{"compound": "IrF4", "space_group": "#43", "method": "hybrid DFT (HSE06)", "largest atomic spin magnetic moment [Bohr magnetons]": 0.737}
{"compound": "Ni4S", "space_group": "#121", "system": "fixed Pd4S cell", "method": "hybrid DFT (HSE06)", "largest atomic spin magnetic moment [Bohr magnetons]": 0.692}
{"compound": "In2MnZnF6", "space_group": "#225", "system": "under uniaxial strain of -1% in the [110] direction", "method": "N12", "largest atomic spin magnetic moment [Bohr magnetons]": 4.514}
{"compound": "Ba3NiO4", "space_group": "#167", "system": "+1% (0001) biaxial strain, out-of-plane dimension fixed", "method": "DFT (PBEsol)", "largest atomic spin magnetic moment [Bohr magnetons]": 1.250, "avg. in-plane stress (+ = tension) [GPa]": 2.039}
{"compound": "RbCuMnTe2", "space_group": "I-4m2", "system": "-2.4% uniaxial strain along [001]", "method": "hybrid DFT (HSE06)", "largest atomic spin magnetic moment [Bohr magnetons]": 4.448, "energy difference ΔE with respect to the unstrained lattice [meV per atom]": 1.791, "uniaxial tensile stress (negative in compression) [GPa]": -0.737}
{"compound": "CrTiCl5", "space_group": "#71", "method": "hybrid DFT (HSE06)", "largest atomic spin magnetic moment [Bohr magnetons]": 3.611}
{"compound": "Li2MnSiSe4", "space_group": "I-42m", "system": "+2.25% biaxial strain in the (001) plane", "method": "PBEsol+SOC", "largest atomic spin magnetic moment [Bohr magnetons]": 4.297, "magnitude of the largest atomic orbital magnetic moment [Bohr magnetons]": 0.019}
{"compound": "Ag2CrGaO4", "space_group": "C2/m", "method": "hybrid DFT (HSE06)", "largest atomic spin magnetic moment [Bohr magnetons]": 2.855}
{"compound": "KMoOsO6", "space_group": "P312", "system": "on the lattice of KCrOsO6", "method": "DFT (PBEsol)", "remark": "doubtful: two programs disagree under PBEsol", "largest atomic spin magnetic moment [Bohr magnetons]": 1.718}
{"compound": "K2LiTiCl6", "space_group": "#164", "method": "PBEsol0", "largest atomic spin magnetic moment [Bohr magnetons]": 0.860}
{"compound": "RaMnTeO6", "space_group": "#149", "system": "at a pressure of 6 GPa", "method": "DFT (r2SCAN)", "largest atomic spin magnetic moment [Bohr magnetons]": 2.793}
{"compound": "MnS", "space_group": "Cmc21", "method": "DFT (LDA)", "largest atomic spin magnetic moment [Bohr magnetons]": 3.661, "lab value": "MnS (α, Fm-3m): ordered moment 5 μB (for Mn, 4.2 K)"}
{"compound": "V2AgO6", "space_group": "#2", "system": "at a pressure of 2 GPa", "method": "DFT (PBEsol)", "largest atomic spin magnetic moment [Bohr magnetons]": 0.000}
{"compound": "V4CdO10", "space_group": "#38", "system": "under uniaxial strain of -0.75% in the [001] direction", "method": "hybrid DFT (HSE06)", "largest atomic spin magnetic moment [Bohr magnetons]": 0.776}
{"compound": "MnAs2O6", "space_group": "#162", "system": "magnetic ordering: UUD", "method": "WC", "largest atomic spin magnetic moment [Bohr magnetons]": 4.511, "energy relative to the solution from a ferromagnetic initial guess [meV per Mn atom]": -16.42}
{"compound": "Rb2MgMnF6", "space_group": "#123", "method": "DFT (r2SCAN)", "remark": "not the ground state", "largest atomic spin magnetic moment [Bohr magnetons]": 4.618}